Computed values

Within SOGGA11-X, CS2 (space group Pa-3, no. 205) (+1.6% biaxial strain in the (001) plane) is found to have a computed minimum direct energy gap of 6.163 eV.
CuMnHf4 (space group P4/mmm, no. 123) (+1% uniaxial strain along [100]) was studied in DFT-PBEsol, where its mean atomic volume equals 18 Å³ per atom.
Within PBEsol+DMFT, Ni5VAs (space group P4/mmm, no. 123) is found to have a maximum long-time d-shell magnetic moment in the paramagnetic phase of 0.737 μ_B, a largest unscreened (instantaneous) d-shell local moment of 1.998 μ_B and a quasiparticle mass renormalization of 1.545.
Al4Ni3CoMn8 (space group P-43m, no. 215) (+1.6% uniaxial strain along [110]) was studied in DFT (r2SCAN) (remark: doubtful: the cells may be in different spin or electronic states, so their differences needn't come from the stated change), where its DOS near E_F (about ±0.4 eV) equals 0.690 states/eV per atom, its spin polarisation in the vicinity of the Fermi level equals -38.85 % and its largest atomic spin magnetic moment equals 3.355 μ_B.
Within hybrid DFT (HSE06), GeS2 (space group I-42d, no. 122) (+1.5% uniaxial strain along [001]) is found to have a computed electronic band gap of 3.8 eV. When unstrained GeS2 (phase not stated) is measured, the band gap is 3.4 eV.
Within DFT (r2SCAN), 15R-ZnS (space group R3m) (+4.5% biaxial strain in the (0001) plane) is found to have a strain along the (0001) plane normal of -2.591 %.
ordered ReS0.4Se0.8Te0.8 (space group P3m1, no. 156) was studied in DFT (LDA), where its DOS near E_F (about ±0.4 eV) equals 0.686 states/eV per atom.
Within DFT-PBEsol, InCa2 (space group P-62m, no. 189) (remark: doubtful) is found to have a DOS near E_F (about ±0.2 eV) of 0.592 states/eV per atom.
Within DFT-PBEsol, Na2PtF6 (space group P-3m1) (remark: doubtful: the cell is unstable against strain in DFT) is found to have a c11 of 77.52 GPa, a c12 of 30.00 GPa, a c13 of 22.62 GPa, a c33 of 44.43 GPa and a c44 of -8.64 GPa.
Ni2Co4Ir (space group R3m, no. 160) (-3% biaxial strain in the (0001) plane, other dimensions held) was studied in DFT (r2SCAN), where its DOS near E_F (about ±0.2 eV) equals 0.862 states/eV per atom, its spin polarisation in the vicinity of the Fermi level equals -55.24 %, its largest atomic spin magnetic moment equals 1.883 μ_B, its energy difference ΔE with respect to the unstrained lattice equals 43.10 meV/atom and its average in-plane stress (σ_xx + σ_yy)/2 (tensile > 0) equals -21.25 GPa.
Within rVV10, Ag8CuSn3 (space group P3m1) (at 2 GPa) (remark: doubtful) is found to have a DOS near E_F (about ±0.4 eV) of 0.366 states/eV per atom.
Within PET-OMat-S (machine-learned potential), Pt3Hf2Ca (space group P4/mmm, no. 123) (remark: without LO-TO splitting) is found to have a highest optical phonon frequency at Γ of 189 cm⁻¹.